DFT results

When an Al vacancy near the pseudomorphic Al0.5Ga0.5N/GaN(0001) interface (1.0 Å into the Al0.5Ga0.5N from interface 2, the N face, (000-1), of GaN against Al0.5Ga0.5N, at a site bonded to 4 N) is calculated with HSE06 (remark: one site in one model; this method missed its lab check), the one third of the trace of the 14N hyperfine tensor A, atom with the most spin, charge state 0 is 11.5 MHz.
We ran DD-r2SCAN on the Ga_Si–Zr_Si center in α-quartz SiO2 (#154) (net spin 1 μB at charge 0 and 0 μB at charge -1) (remark: the pair isn't bound at some charges) and found that its generalised configuration coordinate offset ΔQ between the 0 and -1 charge states is 4.24 amu^½ Å and its largest atom displacement on changing charge state, 0/-1 is 0.38 Å.
When a C atom (bonded to 3 H and C; one of 2 alike) of intact adsorbed acetylacetone (enol) on 4H-SiC (11-20), clean (coverage 0.93 per nm²) is calculated with PBEsol ΔSCF on r2SCAN+rVV10 geometries (remark: at best metastable, as a reacted form is lower), the C 1s BE (vs. E_vac of the adsorbate-free surface, one-point calibration to experiment) is 289.54 eV and the C 1s CLS relative to the substrate component is 1.44 eV.
We ran transition-state theory on HSE06-D3(BJ)//r2SCAN+rVV10 on the reaction H* + H* → H2(g) (recombinative desorption) at two bonded surface atoms (In-H and P-H) on otherwise bare InP(110) (1.47 nm² cell) (remark: r2SCAN+rVV10 missed its lab check on barriers; a higher saddle may lie on the way) and found that its log10 of the rate constant in s⁻¹ at 400 °C is 0.6, its log10 of the rate constant in s⁻¹ at 550 °C is 2.9 and its log10 of the rate constant in s⁻¹ at 700 °C is 4.5.
We ran HSE06-D3//r2SCAN+rVV10 on Zr(NEtMe)4 adsorbed on hydroxylated rutile SnO2(110), with 4.7 terminal OH and 4.7 bridging OH per nm² (coverage 0.58 per nm², reacted: ZrC12H33N4 (with H from the surface, on O)) (remark: not checked against measurements; depends on the slab's thickness; other products may be lower) and found that its reactive adsorption energy from the gas (negative if exothermic) is -2.31 eV.
When an O atom (in CH3O3S; bonded to S, and to Ga of the surface) of the adsorbed product of the step OH* + MeSO3H → O3SMe* + H2O on hydroxylated β-Ga2O3(010), with 5.8 terminal OH and 5.8 bridging OH per nm² (coverage 0.73 per nm²) is calculated with r2SCAN ΔSCF on r2SCAN+rVV10 geometries (remark: not checked against measurements; the product may have lower forms), the O 1s binding energy shift relative to O bonded to S in gas-phase methanesulfonic acid is -1.11 eV, the initial-state part of the O 1s shift (relative to O bonded to S in gaseous MeSO3H) is 0.49 eV and the final-state (screening) part of the O 1s shift (relative to O bonded to S in gaseous MeSO3H) is -1.60 eV.
We ran HSE06 on r2SCAN geometries on a Ga atom (bonded to 5 O; to 4 O without the defect; 2.34 Å from the defect) at interstitial H (charge +1; as a hydroxyl; nearest metals Ga at 2.3 Å, Ga at 2.6 Å, In at 2.8 Å, Zn at 2.9 Å and In at 3.0 Å) in a-InGaZnO4 model prepared by cooling at 3 K/ps (remark: such values missed their lab check; a learned potential made the glass; includes a lasting rearrangement of the glass) and found that its nuclear quadrupole coupling constant C_Q of ⁷¹Ga is -19.2 MHz.
When W_La in cubic La2O3 (on the 24d site with 6 O neighbours at a mean 2.45 Å) is calculated with HSE06, the nearest-neighbour distance dNN of W (neighbour: O), charge +3 is 1.89 Å, the displacement of W from the lattice site in charge state +3 is 0.05 Å, the nearest-neighbour distance dNN of W (neighbour: O), charge +2 is 1.89 Å, the displacement of W from the lattice site in charge state +2 is 0.01 Å, the nearest-neighbour distance dNN of W (neighbour: O), charge +1 is 1.84 Å and the displacement of W from the lattice site in charge state +1 is 0.82 Å.
We ran r2SCAN on an O atom (bonded to 3 In and 1 Ga; 3.58 Å from the defect) at interstitial H (charge +1; as a hydroxyl; nearest metals In at 2.6 Å, Zn at 2.7 Å, In at 2.8 Å, In at 2.8 Å and Ga at 2.9 Å) in amorphous In-Ga-Zn oxide (In:Ga:Zn = 5:1:6) (remark: such values missed their lab check; a learned potential made the glass) and found that its electric quadrupole coupling constant C_Q of the O-17 nucleus is 3.48 MHz and its asymmetry parameter of the nuclear quadrupole interaction is 0.59.
When C on N's site next to Si on N's site in β-Si3N4 (P63/m) (charge -1, spin 1/2, on the N site with 3 Si at a mean 1.73 Å and the N site with 3 Si at a mean 1.73 Å, about C1 symmetry, nucleus: Si with 1 C at 1.95 Å and 3 Si at 2.11 to 2.19 Å, part of the defect, 2.11 Å from the atom with the most spin) is calculated with HSE06 (remark: this charge is never the stable one), the local spin population from Voronoi analysis is 0.178 electrons, the s-projected spin magnetization within the atom's PAW sphere is 0.005 electrons, the p-projected spin magnetization within the atom's PAW sphere is 0.013 electrons and the d-projected spin magnetization within the atom's PAW sphere is 0.034 electrons.
When the reaction Al-O + H2 → Al-H + H-O of one molecule with one Al-O bond in glassy Al2SiO5 (at one 1.7 Å bond picked for a low transition state and for a low product, with the attacked Al bonded to 4 O, and the leaving O to 2 Al at an angle of 126° to the bond) is calculated with PBE0-D3(BJ) on r2SCAN+rVV10 geometries (remark: not checked against measurements; a learned potential made the glass; the search is unsure in glasses with a metal), the pre-reactive complex energy relative to the separated reactants (free molecule and empty glass) is -0.06 eV.
When the gas-phase reaction Al(CH3)2Cl + H2O2 → Al(CH3)(OOH)Cl + CH4 is calculated with r2SCAN-D4//ωB97X-D3(BJ) (remark: the same calculation in ωB97M-V missed its lab check on activation energies), the singlet TS enthalpy relative to isolated reactants (T = 298 K) is -24.9 kJ mol⁻¹.
When the Ti_Hf–Li_i center in monoclinic HfO2 (charge 0, spin 1/2, about C1 symmetry, nucleus: O with 2 Hf at 2.04 to 2.12 Å, 1 Li at 2.10 Å and 1 Ti at 2.12 Å, 2.12 Å from the atom with the most spin) is calculated with PBEsol on HSE06 geometries, the isotropic part of the ¹⁷O hyperfine tensor is 3.26 MHz, the anisotropic ¹⁷O hyperfine coupling constant b (A∥ = a + 2b) is -2.56 MHz, the electric quadrupole interaction constant eQV_zz/h of O-17 is -1.35 MHz and the local spin population from Voronoi analysis is 0.019 electrons.
When the etch reaction MgCl2(s) + dmpe(g) → MgCl2(dmpe)(g) (dmpe = 1,2-bis(dimethylphosphino)ethane) of bulk crystalline MgCl2 (R-3m) is calculated with RPBE//r2SCAN+rVV10 (remark: only r2SCAN+rVV10 has a lab check's verdict), the overall reaction energy per atom removed is 0.15 eV.
When inward diffusion of O at the Mo/Si-terminated tetragonal MoSi2(110) surface (the most weakly bound atom of an adsorbed layer of 9.3 O atoms/nm² (5 per cell), with the others left on the surface, from its most stable site on the surface to that up to 2.15 Å deep) is calculated with RPBE + harmonic transition-state theory on rescaled rev-vdW-DF2 geometries and vibrations (remark: not checked against measurements; a whole plane shifted sideways, so it may depend on the slab's size; the highest saddle may be that of a move along the surface; the saddle leads to a state with a displaced host atom; the saddle leads to a state with another adatom moved), the lg(k/s⁻¹) at 200 °C is 2.8, the lg(k/s⁻¹) at 300 °C is 4.7 and the lg(k/s⁻¹) at 400 °C is 6.0.
When the Ta_Hf–H_i center in ZrHfO4 (#7) (polar orthorhombic phase, Hf and Zr in alternate (001) planes, charge +1, spin 1/2, about C1 symmetry, nucleus: O with 1 Ta at 2.08 Å, 2 Zr at 2.13 to 2.26 Å and 1 Hf at 2.30 Å, 2.08 Å from the atom with the most spin) is calculated with DD-PBE0 on HSE06 geometries (remark: this charge is never the stable one), the isotropic part of the ¹⁷O hyperfine tensor is 2.14 MHz, the anisotropic ¹⁷O hyperfine coupling constant b (A∥ = a + 2b) is -2.44 MHz, the electric quadrupole interaction constant eQV_zz/h of O-17 is -1.55 MHz and the local spin population from Voronoi analysis is 0.022 electrons.
We ran RPBE//rev-vdW-DF2 on the surface reaction Ti(CH3CH(CH3)O)(ads) → Ti(ads) + CH3CH(CH3)O(ads) on Ti5Si3(0001), Si/Ti-terminated (remark: this method puts whole depositions too far uphill; the program warned about an electronic state) and found that its energy of reaction with all species adsorbed separately is -0.13 eV.
We ran r2SCAN on r2SCAN+rVV10 geometries on a C atom (in C4H10AlO; bonded to 3 H and C; one of 2 alike) of the adsorbed product of the step AlMe2(OiPr) → AlMe(OiPr)* + Me* on clean Ge(100)-p(2×2) surface with asymmetric dimers (coverage 0.78 per nm²) (remark: the product may have lower forms) and found that its Q_Bader of C (ground state) is 0.01 e, its atoms-in-molecules (AIM) charge on C with the core vacancy present and its charge counted is -1.13 e, its increase in the adsorbate's Bader electron population with the core hole (an overestimate of the charge transfer) is 0.18 and its CLS_max − CLS_min for C 1s over like atoms (initial state) is 0.30 eV.
When a lone Sn adatom at a square-microfaceted A step on Ru(0001) is calculated with transition-state theory on PBEsol (remark: the same calculation in r2SCAN+rVV10 missed its lab check on barriers; only a scale, as the barrier is under 3 kT), the hop frequency per pathway on the terrace at 400 °C is 1.4e+11 s⁻¹.
We ran HSE06 on r2SCAN geometries on a Ga atom (neighbours O at 1.92, 1.93 and 2.04 Å; H at 1.54 Å; nearest metal Ga at 3.15 Å; 1.54 Å from the defect) at an O vacancy with one H 2.3 Å away (charge 0; as H on metal; the missing O was bonded to 2 Ga and 1 Zn; the metals nearest to the vacant site are Ga at 1.6 Å, Zn at 2.6 Å, Ga at 2.9 Å, Zn at 3.4 Å and Ga at 3.4 Å) in amorphous In-Ga-Zn-O (In:Ga:Zn = 2:3:1) (remark: not checked against measurements; a learned potential made the glass; this method's Ga and In couplings were 30 to 70% too small in two measured radicals; the isotropic part lacks core polarization; this form is never the stable one in HSE06) and found that its a_iso for ⁶⁹Ga is 116 MHz, its ⁶⁹Ga hyperfine tensor principal component with the smallest absolute value is 111 MHz, its intermediate-magnitude ⁶⁹Ga A-tensor principal component is 111 MHz and its gallium-69 principal hyperfine parameter A of largest magnitude is 126 MHz.
We ran r2SCAN+rVV10//rev-vdW-DF2 on the reaction Rh(EtCp)(CO)2* → Rh(CO)2* + (EtCp)* on Rh(111) precovered with 10.2 H per nm² (1.57 nm² cell) (remark: the same calculation in rev-vdW-DF2 missed its lab check on clean surfaces' barriers; DFT didn't follow the whole path; the slab's lower magnetic state isn't used) and found that its energy barrier for the surface reaction from the adsorbed initial state is 0.79 eV, its apparent activation barrier, referenced to the gas-phase reactant is -2.84 eV and its change in transition-state energy from the clean surface, with both energies relative to the gas is 0.83 eV.
When GaAlAs2 (P-4m2) with Mg on 6.25% of the Ga sites (6.8×10²⁰ cm⁻³) (ordered alloy, periodic array of neutral dopants, at the undoped r2SCAN lattice, no spin-orbit coupling) is calculated with LAK on r2SCAN geometries (remark: not checked against measurements), the impurity scattering potential for holes (rms matrix element times cell volume) at q = 0.55 Å⁻¹ and 0.21 eV from the valence band edge is 10 eV Å³.
When Be on Al's site next to C on N's site in wurtzite AlN (P63mc) (charge +1, spin 1/2, about Cs symmetry, nucleus: N with 1 C at 1.53 Å, 1 Be at 1.68 Å and 2 Al at 2.02 Å, 1.53 Å from the atom with the most spin) is calculated with PBEsol on HSE06 geometries (remark: this charge is never the stable one), the isotropic hyperfine parameter A_iso of ¹⁴N is 1.22 MHz, the nitrogen-14 anisotropic hyperfine parameter (A∥ − a)/2 is 6.97 MHz, the quadrupolar coupling constant CQ for nitrogen-14 is 3.85 MHz and the local spin population from Voronoi analysis is 0.133 electrons.
When the wet-etch step in which aqueous OH⁻ breaks the Si-O bond of the SiO2 cluster model Si(OSiH3)(OH)2-OSiH3 (1 further explicit water, etchant at 1 mol/L, associative path) is calculated with ωB97M-V/C-PCM//B3LYP-D4 (remark: this method missed its lab check; with so few waters the barrier may be far off), the overall free-energy barrier ΔG‡ (25 °C, largest climb from the reactants or any earlier minimum) is 46.6 kJ mol⁻¹ and the log₁₀(k_TST/s⁻¹) per bond (25 °C, [etchant] = 1 M) is 4.6.